Formula; Symmetry; System; Theory; Remark; Result
OsC2O2IBr; Cc; -; r2SCAN+rVV10; -; net spin moment 0.0 Bohr magnetons per atom
(111) MgNiIrIn surface; F4̄3m, #216; without spin polarization; DFT (PBEsol); -; γ_surf 1.6 J/m²
(101̄3) ordered In₀.₅Ga₀.₅Te surface; P6₃mc, #186; -; r2SCAN meta-GGA; may be polar; γ_surf 0.4 J/m²
Li₂TiSnO₂(AsO₄)₂; P2₁/m, #11; -; HSE06 hybrid DFT; -; computed E_g (direct) 4.77 eV
FePt4Cd; P4/mmm; -; r2SCAN meta-GGA; -; V/N 15 A^3/atom
Fe3Pt5Si; P4/mmm; (113) surface; r2SCAN meta-GGA; -; γ_surf 1.9 J/m²
ordered Co₃Ge₀.₅Si₀.₅; Pmmn, #59; double counting: fixed, kelvin: 600; r2SCAN+DMFT at 600 K with a fixed double counting; -; share of the density of states projected onto magnetic ions at the poorer gap edge in dynamical mean-field theory (0 if there is no gap or a wide band sets it) 0.00 %
ZnBe₃Se₄; I4̄2m, #121; As-on-Se substitution; r2SCAN, against HSE06's band edges; -; "dopant acceptor level above the VBM 1.19 eV; ionisation energy of the defect's deepest level with respect to the closer band edge 1.19 eV"
NiRuAl₂; Fm3̄m, #225; -; r2SCAN meta-GGA; -; bulk elastic modulus 200 GPa
Sn7Te8; P4/mmm; (100) surface; r2SCAN+rVV10; -; γ_surf 0.3 J/m²
Y₂Cu₂O₅; Pna2₁, #33; -; r2SCAN+U+rVV10; the magnetic order is undecided; net spin moment 0.0 Bohr magnetons per atom
HoCuZn2O4; P-3m1; -; HSE06 hybrid DFT; 4f levels left out; computed band gap 2.9 eV
Ba2ZnUO6; Fm-3m; (111) surface; r2SCAN meta-GGA; -; γ_surf 0.8 J/m²
Ti4SnO10; P-1; -; r2SCAN meta-GGA; -; ΔH_f -3.0 eV atom⁻¹
Cd₂SiAs₂Br₂; P4̄m2, #115; -; HSE06 hybrid DFT; -; computed band gap 0.9 eV
MgHf₄Nb₆Sn₄C₈; P2/m, #10; compare: mixture; PBEsol against the same mixture relaxed again; -; formation energy with respect to competing phases (PBEsol) 17 meV/atom
(0001) MgAl₂Te₄ surface; R3̄m, #166; -; r2SCAN+rVV10; -; IP 4.7 eV
(001) chopinite Mg₃(PO₄)₂ surface; -; -; r2SCAN meta-GGA; -; IP 8.3 eV
Ni2Ga2Ge; P-3m1; (0001) surface, slab: large; r2SCAN meta-GGA; -; E_ads(H) from r2SCAN -0.30 eV
SrLa₃Al₄O₁₂; Im3̄m, #229; -; r2SCAN meta-GGA; -; "D_calc 6.14 g/cm3; energy relative to competing phases 18 meV/atom; cohesive energy (E_coh) 6.53 eV atom⁻¹; density of states at the Fermi energy 0.42 per eV per atom"
(201̄) monoclinic Sc₂O₃ surface; -; -; r2SCAN meta-GGA; -; γ_surf 0.8 J/m²
ThGeO₄; I4₁/a, #88; neutral O vacancy, O-rich conditions; r2SCAN meta-GGA; -; E_form 4.3 eV
ordered WSe₁.₅S₀.₅; Pnma, #62; H interstitial; the study of a defect (r2SCAN+rVV10, against HSE06's band edges); -; E_form (mid-gap Fermi level, growth conditions favoring the defect) 1.77 eV
Mo₃CrSi₈; P4/mmm, #123; -; r2SCAN meta-GGA; -; "shear modulus 191 GPa; Young's modulus E 443 GPa"